(112̄0) ScCu₂N₂Cl surface (P6̄m2, #187), 7.9 Å film by DFT-PBEsol -> electronic DOS in a window of about ±0.2 eV centered on the Fermi energy 0.740 states/eV per atom
ThCu2Si2 (I4/mmm), (100) surface, 6.1 Å film by DFT-r2SCAN (remark: doubtful) -> electronic DOS in a window of about ±0.2 eV centered on the Fermi energy 0.590 states/eV per atom
TiGeSi (Fdd2), (100) surface, 7.3 Å film by MS2 -> electronic DOS in a window of about ±0.2 eV centered on the Fermi energy 0.719 states/eV per atom
(100) Sc₃CoC₄ surface (Immm, #71), 6.8 Å film by DFT-PBEsol -> electronic DOS in a window of about ±0.2 eV centered on the Fermi energy 0.751 states/eV per atom
(110) rock-salt ZrN surface (Fm3̄m, #225), 11.4 Å film by LDA (VWN) -> electronic DOS in a window of about ±0.2 eV centered on the Fermi energy 0.422 states/eV per atom
(111) antifluorite Be₂B surface, 10.6 Å film by DFT-PBE -> electronic DOS in a window of about ±0.2 eV centered on the Fermi energy 0.317 states/eV per atom
CrB-type ScSi (Cmcm), (100) surface, 7.9 Å film by optB88-vdW -> electronic DOS in a window of about ±0.2 eV centered on the Fermi energy 0.956 states/eV per atom
dhcp Al (P63/mmc), (0001) surface, 11.6 Å film by DFT-r2SCAN -> electronic DOS in a window of about ±0.2 eV centered on the Fermi energy 0.462 states/eV per atom
(010) Ta₃CN₂ surface (Amm2, #38), 4.5 Å film by WC -> electronic DOS in a window of about ±0.2 eV centered on the Fermi energy 1.005 states/eV per atom
TaNbC2 (P4/mmm), (110) surface, 4.4 Å film by r²SCAN+rVV10 (remark: doubtful) -> electronic DOS in a window of about ±0.2 eV centered on the Fermi energy 0.378 states/eV per atom
TiPdSi₂ (Pmn2₁, #31) by vdW-DF -> electronic DOS in a window of about ±0.2 eV centered on the Fermi energy 0.432 states/eV per atom
(110) FeRu surface (P4/mmm, #123), 9.1 Å film by RPBE (remark: doubtful) -> electronic DOS in a window of about ±0.2 eV centered on the Fermi energy 1.749 states/eV per atom